Computed values

Cs3WO3F3 (R3, #146) was studied in r2SCAN meta-GGA, where its energy of formation equals -2.75 eV/atom.